OH-terminated m-HfO₂(1̄11) (terminal OH: 2.3 nm⁻², bridging OH: 2.3 nm⁻²), Hf atom (in Cl3Hf; bonded to 3 Cl, and to 3 O of the surface) of reacted HfCl4 (split into Cl3Hf (on Hf and O) and Cl (on Hf)), coverage 0.76 per nm²
functional: HSE06 ΔSCF on r²SCAN+rVV10 geometries
remark: its lab check passed, but had no case like this; its calibration, in a metal, may not carry over; other products may be lower; less sure for a transition metal in a compound
EB(Hf 4f7/2) (adsorbate-free surface E_vac = 0, calibrated to one experimental line): 21.92 eV